Sn4Rh3 (R-3m) by DFT (PBEsol) → formation energy -0.38 eV atom⁻¹
Ni7Mo (P-6m2) by HSE12s (remark: without LO-TO splitting) → highest Γ-point phonon frequency 292 cm⁻¹
ordered Ga0.875Al0.125Te0.125Se0.875 (P3m1), +1% [1-100] uniaxial strain by HSE06+D3 → calculated lowest direct bandgap 1.474 eV, energy relative to the unstrained structure 0.055 meV atom⁻¹, uniaxial stress σ (positive in tension) 0.856 GPa
Cd2BaCs2S4 (C2/m) by SevenNet-0 (machine-learned potential) → mean atomic volume 33.1 Å3/atom
ordered PbSn0.5Si0.5Sb2 (I-4), 3 GPa by hybrid DFT (HSE06) → calculated energy gap 0.00 eV
C18H14N2O2Te2 (P21/c) by DFT (LDA) (remark: doubtful) → directionally averaged hole effective mass (harmonic mean) 2.869 m_e
VZr2S4Te2 (Cm) by r2SCAN+D3(BJ) → formation energy -1.30 eV atom⁻¹
Nb3B4 (Immm), sheared by +1.5% between the [010] and [100] axes by DFT (r2SCAN) → mean distance to the closest neighbouring atom 2.069 Å, minimum distance from B to its nearest neighbors 1.811 Å, longest B–neighbour distance in the first coordination sphere 1.841 Å
NiPb2O3F (P4/nmm) by hybrid DFT (HSE06) → calculated energy gap 0.00 eV
SnLa2MgO6 (R-3) by AM05+SOC → calculated lowest direct bandgap 4.332 eV
Sn9C7 (P3m1) by hybrid DFT (HSE06) → calculated energy gap 0.00 eV
Al2TeSe2 (P1) by hybrid DFT (HSE06) → mean atomic volume 27.8 Å3/atom
Sn3TiSSe7 (Pm) by r2SCAN+rVV10 → density of states within about 0.4 eV of the Fermi energy 0.290 states/eV per atom
HfZr3N4 (C2/m) by DFT (r2SCAN) → mean atomic volume 11.9 Å3/atom
Ga2HgS2Se2 (P1) by SevenNet-l3i5 (machine-learned potential) (remark: without LO-TO splitting) → highest Γ-point phonon frequency 322 cm⁻¹
Ga6AuCa (P4/mmm), +3% (001) biaxial strain by DFT (r2SCAN) → energy relative to the unstrained structure 5.619 meV atom⁻¹, mean in-plane stress (negative in compression) 1.697 GPa